With DD-RSH-CAM, we obtain for boron in an interstitial position (B(i)) in wurtzite gallium nitride (remark: this charge state isn't settled) a d_min(B–N), q = +3 of 1.49 angstrom, a d_min(B–N), q = +1 of 1.28 angstrom, a d_min(B–N), q = 0 of 1.32 angstrom and a d_min(B–N), q = -1 of 1.39 angstrom.

With DD-RSH-CAM, we obtain for a boron substitutional on carbon (B(C)) in orthorhombic silicon carbodiimide nitride (Si2CN4) [Aea2] a d_min(B–N), q = +1 of 1.30 angstrom, an off-center displacement of B (charge state +1) of 0.00 angstrom, a d_min(B–N), q = 0 of 1.29 angstrom, an off-center displacement of B (charge state 0) of 0.10 angstrom, a d_min(B–N), q = -1 of 1.29 angstrom and an off-center displacement of B (charge state -1) of 0.09 angstrom.

With hybrid DFT (HSE06), we obtain for B on Al's site in YAl3N4 [Cm] (an ordered alloy, on the 2a site with 4 N neighbours at a mean 1.92 Å) (remark: this charge state isn't settled) a d_min(B–N), q = -1 of 1.46 angstrom and an off-center displacement of B (charge state -1) of 0.89 angstrom.

Calculations on B on In's site in InAl7N8 [Cm] (an ordered alloy) with DD-RSH-CAM yield a d_min(B–N), q = +2 of 1.50 angstrom, an off-center displacement of B (charge state +2) of 0.39 angstrom, a d_min(B–N), q = 0 of 1.66 angstrom and an off-center displacement of B (charge state 0) of 0.03 angstrom.